Simulation summary

KHI2 (I4/mcm, #140) | PBEsol+D3(BJ) | electron effective mass 0.77 m_e
MgPO3 (R-3, #148) | DFT-LDA | electron effective mass 0.92 m_e
MgZn3Ge4As8 (P1, #1) | r2SCAN meta-GGA | electron effective mass 0.06 m_e
CdZn3Se3Te (R3m, #160) | mTASK | electron effective mass 0.16 m_e
lead mercury tin selenide (Pb2HgSnSe4) (R-3m, #166) | r2SCAN meta-GGA (remark: doubtful: the gap is so narrow that the bands may be inverted) | electron effective mass 0.19 m_e
BaAg2Cl8 (I422) | DFT (PBEsol) | electron effective mass 0.86 m_e
MgCdPbZnSe4 (I-4, #82) | DFT (PBEsol) | electron effective mass 0.45 m_e
Na6OSe2 (P-3m1, #164) | r2SCAN+D4 | electron effective mass 0.25 m_e
KTlSe3 (Cmc21) | TPSS | electron effective mass 0.26 m_e
BaCaSeS (P1, #1) | r2SCAN meta-GGA (remark: doubtful) | electron effective mass 0.43 m_e
MgBeGe2Sb4 (I-4, #82) | r2SCAN meta-GGA | electron effective mass 0.18 m_e
InGaTe2S (Cm, #8) | PBEsol+D3(BJ) (remark: doubtful: the gap is so narrow that the bands may be inverted) | electron effective mass 0.11 m_e
La2S2HF (P-6m2, #187) | DFT (PBEsol) | electron effective mass 0.43 m_e
lithium aluminum tantalum oxide (LiAl2TaO6) (Pnnm, #58) | r2SCAN meta-GGA | electron effective mass 1.60 m_e
CuZnHgBTe4 (I-4) | DFT-LDA | electron effective mass 0.08 m_e
KAlC2O6 (R-3) | vdW-DF2 | electron effective mass 1.21 m_e
Ga3BP4 (P-4m2, #115) | DFT (PBEsol) | electron effective mass 0.32 m_e
barium tin vanadium oxide (BaSnV2O8) (P-3m1, #164) | r2SCAN+rVV10 | electron effective mass 2.80 m_e
Pb2CdSn2S5 (R-3m) | r2SCAN meta-GGA (remark: doubtful) | electron effective mass 0.30 m_e
Li2YLuSeS3 (Pm, #6) | AM05 (remark: doubtful) | electron effective mass 0.43 m_e
Sr2Ca4TeS5 (C2, #5) | r2SCAN meta-GGA (remark: doubtful) | electron effective mass 0.43 m_e
Al2SeS (Cm, #8) | DFT-LDA | electron effective mass 0.46 m_e
RbNaAuAs (Ama2) | r2SCAN+D4 | electron effective mass 0.38 m_e
MgCdZnSe3 (R3m) | HSEsol | electron effective mass 0.15 m_e
magnesium cadmium mercury telluride (Mg2Cd2HgTe5) (Imm2, #44) | OFR2 | electron effective mass 0.12 m_e
CuGaC4P2N2 (Cmm2, #35) | GAM | electron effective mass 1.65 m_e
yttrium scandium copper oxide (YScCu2O4) (P-3m1, #164) | EV93 | electron effective mass 1.02 m_e
Si2SeS3 (C2, #5) | r2SCAN meta-GGA (remark: doubtful) | electron effective mass 0.50 m_e
CdZn3Te3Se (Pmm2, #25) | MS0 | electron effective mass 0.10 m_e
sodium aluminum lead oxide (NaAlPb2O6) (R3, #146) | TASK | electron effective mass 0.32 m_e
VGe2I6 (C2/m, #12) | rVV10 | electron effective mass 0.40 m_e
ZrSn2C3 (Imm2) | EV93 | electron effective mass 0.35 m_e